DFT results

a-InGaZnO₄ at a low density of 4.75 g/cm³, In atom (with a share of the trapped electrons; neighbours O at 2.08, 2.17, 2.27 and 2.54 Å; nearest metal Ga at 2.61 Å; 1.46 Å from the defect) at an O vacancy (charge 0; the missing O was bonded to 2 In and 1 Ga; nearest metals In at 1.5 Å, Ga at 1.9 Å, Zn at 3.0 Å, In at 3.1 Å and Ga at 3.4 Å) | DFT-r2SCAN (remark: such values missed their lab check, which had only other elements; a learned potential made the glass; includes a lasting rearrangement of the glass; the sign means little, as η is near 1) | C_Q(¹¹⁵In): -347 MHz | asymmetry η_Q of the quadrupole coupling tensor: 0.97
amorphous In-Ga-Zn-O (In:Ga:Zn = 1:3:6), In atom (bonded to 5 O; 3.87 Å from the defect) at an O vacancy (charge 0; the missing O was bonded to 1 Ga and 3 Zn; nearest metals Zn at 1.5 Å, Ga at 1.5 Å, Zn at 2.0 Å, Zn at 2.3 Å and Zn at 3.4 Å) | HSE06 on r2SCAN geometries (remark: such values missed their lab check, which had only other elements; a learned potential made the glass) | C_Q(¹¹⁵In): 183 MHz
amorphous In-Ga-Zn-O (In:Ga:Zn = 2:2:1), In atom (bonded to 5 O and 1 H; to 5 O without the defect; 1.91 Å from the defect) at interstitial H (charge -1; as H on metal; nearest metals Ga at 1.6 Å, In at 1.9 Å, Ga at 2.7 Å, Zn at 3.1 Å and Ga at 3.2 Å) | DFT-r2SCAN (remark: such values missed their lab check, which had only other elements; a learned potential made the glass; usually not the lowest form at this charge) | C_Q(¹¹⁵In): -161 MHz | asymmetry η_Q of the quadrupole coupling tensor: 0.70
amorphous In-Ga oxide (In:Ga = 3:1), In atom (bonded to 5 O; to 6 O without the defect; 2.77 Å from the defect) at an O vacancy (charge +2; the missing O was bonded to 3 In and 1 Ga; nearest metals In at 2.2 Å, Ga at 2.3 Å, In at 2.3 Å, In at 2.8 Å and Ga at 3.1 Å) | HSE06 on r2SCAN geometries (remark: such values missed their lab check, which had only other elements; a learned potential made the glass) | C_Q(¹¹⁵In): -223 MHz
am-In₂O₃, In atom (bonded to 6 O at 2.08 to 2.33 Å), defect-free, quenched sample 3 | LAK on r2SCAN geometries (remark: such values missed their lab check, which had only other elements; a learned potential made the glass; the sign means little, as η is near 1) | C_Q(¹¹⁵In): -241 MHz
In-Ga-O in the amorphous phase (In:Ga at. ratio 1:1), In atom (bonded to 4 O; to 5 O without the defect; 3.87 Å from the defect) at an O vacancy (charge 0; the missing O was bonded to 1 In and 2 Ga; nearest metals Ga at 1.5 Å, Ga at 1.6 Å, In at 2.3 Å, In at 3.5 Å and Ga at 3.6 Å) | LAK on r2SCAN geometries (remark: such values missed their lab check, which had only other elements; a learned potential made the glass; includes a lasting rearrangement of the glass) | C_Q(¹¹⁵In): -305 MHz
amorphous In-Ga-Zn-O (In:Ga:Zn = 4:1:1), In atom (bonded to 6 O; 3.94 Å from the defect) at an O vacancy holding two H (charge +2; as one H on metal and a hydroxyl; the missing O was bonded to 3 In and 1 Zn; nearest metals Zn at 1.9 Å, In at 2.1 Å, In at 2.2 Å, In at 2.4 Å and In at 3.6 Å) | DFT-r2SCAN (remark: such values missed their lab check, which had only other elements; a learned potential made the glass) | C_Q(¹¹⁵In): 146 MHz | asymmetry η_Q of the quadrupole coupling tensor: 0.78
amorphous In-Ga-Zn-O (In:Ga:Zn = 10:1:1), In atom (bonded to 5 O; 2.97 Å from the defect) at an O vacancy holding two H (charge 0; as two H on metals; the missing O was bonded to 4 In; nearest metals In at 2.1 Å, In at 2.2 Å, In at 2.3 Å, In at 2.3 Å and In at 3.4 Å) | HSE06 on r2SCAN geometries (remark: such values missed their lab check, which had only other elements; a learned potential made the glass) | C_Q(¹¹⁵In): 185 MHz